Simulation summary

TM predicts that Au₃Cu₄Si (P4/mmm, tetragonal) (remark: doubtful: it includes the strain energy of another functional's geometry) has an E_f of -0.02 eV per atom.